Simulation summary

| compound | space group | case | method | remark | result |
|---|---|---|---|---|---|
| dissociation of Co(CO)<sub>3</sub>(NO)* into Co(CO)<sub>3</sub>* and NO* on the Co/Si-terminated CoSi(100) surface precovered with 13.7 Si atoms per nm² | - | 1.17 nm² cell | rev-vdW-DF2 | the surface itself rearranges | Co-N separation at the saddle point for the dissociating bond 2.40 angstrom; modulus of the imaginary harmonic frequency of the transition structure on a rigid slab 268 1/cm; net Bader charge of the adsorbate at the transition state -2.46 e; ZPE difference between transition state and initial state -0.02 eV |
| Si | Fd-3m | interstitial Pt at the Frank partial of interstitial type, Burgers vector 1/3⟨111⟩, line along ⟨110⟩, fault plane (111), core structure: 5/7 ring, with every atom fourfold, one defect per 15.4 Å of line | HSE06 on r2SCAN geometries | the same calculation in r2SCAN missed its lab check | binding energy to the dislocation (positive = attractive) at a Fermi level 0.19 eV above the VBM 1.87 eV; binding energy to the dislocation (positive = attractive) at a Fermi level 0.8 eV above the VBM 1.87 eV |
| RuH<sub>2</sub>(PF<sub>3</sub>)<sub>4</sub> adsorbed on RuAl(110) exposing both Al and Ru atoms | - | - | optB88-vdW//rev-vdW-DF2 | the same calculation in rev-vdW-DF2 missed its lab check on binding energies; a pose with a barely broken bond is lower; some starts fell apart, so it may be short-lived | free energy of adsorption with harmonic vibrational contributions at 200 °C and 10 Pa 0.06 eV; free energy of adsorption with harmonic vibrational contributions at 300 °C and 10 Pa 0.36 eV; free energy of adsorption with harmonic vibrational contributions at 400 °C and 10 Pa 0.65 eV |
| bond scission of adsorbed CH<sub>2</sub>C(O)CHC(O)O that gives CH<sub>2</sub>C(O)CHCO* and O* on rhodium (100) | - | - | rev-vdW-DF2 | this method missed its lab check | intrinsic activation energy of the surface step, from the adsorbed reactant 1.19 eV |
| germanium-I | - | mercury at a substitutional site, in its lowest form at each charge | DFT (r2SCAN) | the spin is unsure | relaxation volume ΔV<sub>rel</sub> of the 0 charge state 10.3 Å³; formation energy sensitivity to equibiaxial tensile strain in the (001) plane for the defect with charge 0, ∂E<sub>form</sub>/∂ε -60 meV/%; strain sensitivity of the defect formation energy under [110] uniaxial tensile stress, signed minimum over orientations (q = 0) -56 meV/%; rate of change of the formation energy with uniaxial-stress tensile strain along [110], q = 0, highest value over orientations -3 meV/% |
| pristine Mo(110) | - | band of the C-H stretch of CH bonded to two C and two Mo (4 modes per cell) at the reacting site before the step C5H5* + H* → CpH (earlier: CpH dissociates at a bond to H), 1.1 nm² cell | r2SCAN+rVV10 | not checked against measurements | IR band intensity per simulation cell (electric field along the surface normal) 1.0 km/mol |
| gas-phase dissociative ionization e⁻ + As(SMe)3 → As(SMe)2 + SMe⁺ (rearranged) + 2 e⁻ | - | - | B2GP-PLYP-D3(BJ)//ωB97X-D3(BJ) | not checked against measurements | reaction threshold energy from thermochemistry at 0 K 10.36 eV |
| ZB indium phosphide | - | antimony diffusing interstitially, path: the lowest for long-range travel, charge +1 | hybrid DFT (HSE06) | a rival form or path lies close; the same calculation in r2SCAN missed its lab check | activation volume for migration (positive when the barrier increases with pressure) -3.3 Å³; strain derivative of the migration barrier for biaxial strain in the (001) plane (tensile positive), minimum over orientations -5 meV/%; maximum ∂E<sub>m</sub>/∂ε<sub>biax</sub> over orientations, (001) plane, tensile strain positive 23 meV/%; (∂E<sub>m</sub>/∂ε)_min over orientations, uniaxial stress along [110], tension positive -64 meV/%; maximum strain derivative of the migration barrier over orientations, uniaxial stress along [110] (tensile strain positive) 59 meV/% |
| clean Ge(001)-2x1 | - | neutral Pb atom on Ge's site, 1.28 nm² cell | RPBE//r2SCAN+rVV10 | r2SCAN+rVV10 missed its lab check | ΔE(9→top), negative when favorable -1.24 eV; E<sub>seg</sub>, 9th → 2nd layer (negative if favorable) -0.51 eV; E<sub>seg</sub>, 9th → 3rd layer, between dimer rows (negative if favorable) -0.31 eV; energy of the atom in the fourth layer between the dimer rows relative to the ninth layer -0.18 eV; ΔE<sub>seg</sub> (L9 → L6), <0 favourable -0.05 eV |
| interstitial Mo in a-SiOₓ with stoichiometry parameter x = 1.75 | - | charge 0, mean over cells' lowest sites | DFT (r2SCAN) | this method missed its lab check; the glass is a bond-switching model | d<sub>min</sub>(Mo–X), X = any neighbouring atom 1.98 angstrom |
| cubic Y2O3 | Ia-3 | Ni on Y's site, on the Y site with 6 O neighbours at a mean 2.28 Å, net spin 2 μB at charge -1 and 1 μB at charge -2, in a metastable form at charge -1 | DFT (r2SCAN) | - | offset ΔQ of the potential energy curve minima for charge states -1 and -2 8.14 amu^½ Å; ΔR<sub>max</sub> between charge states -1 and -2 0.99 angstrom |
| α-alumina | - | aluminum-site rhodium, charge -2, spin 1, about C3 symmetry, nucleus: Al with 6 O at 1.81 to 2.08 Å, 2.75 Å from the atom with the most spin, mean of 3 alike | DD-PBE0 on HSE06 geometries | the isotropic part lacks core polarization | isotropic hyperfine parameter a for ²⁷Al -2.35 MHz; ²⁷Al anisotropic hyperfine constant b (A∥ = a + 2b) 0.79 MHz |